crystal; symmetry; system; method; distance of the Co acceptor transition level from the nearest band edge [eV]
SrIn2O4; Pnma; Co on In's site; derived from HSE06, and from the study of a defect (r2SCAN, against HSE06's band edges); 0.87